previously adsorbate-free (10-10) face of AlN loaded with 3.2 HBr per square nanometer, surface unit cell of 0.93 nm² | r²SCAN+rVV10 (remark: from a provisional projection) | back-bond strength as mean ICOHP before modification, N–Al bonds that stay intact at surface N bonding to 1 added H -6.81 eV | post-modification mean ICOHP of surviving back bonds to Al at surface N bonded to 1 added H -5.47 eV
initially bare Al(111), after adsorbing 14.5 N per nm², 0.83 nm² cell | r²SCAN+rVV10 (remark: a rebuilt layer, which a real surface needn't reach; from a provisional projection) | baseline mean ICOHP per surviving Al–Al back bond, prior to modification, surface Al that goes on to bond 3 added N -2.03 eV | bond-averaged ICOHP for intact back bonds from surface Al with 3 added N to neighboring Al, after modification -0.77 eV
a rearranged form of amorphous Al2O3 with F, after adsorbing 0.9 HF per nm², 1.11 nm² cell | r²SCAN+rVV10 (remark: a rebuilt layer, which a real surface needn't reach; from a provisional projection; one patch of a glass that a learned potential made) | back-bond strength as mean ICOHP before modification, O–Al bonds that stay intact at surface O bonding to 1 added H -5.59 eV | post-modification mean ICOHP of surviving back bonds to Al at surface O bonded to 1 added H -5.53 eV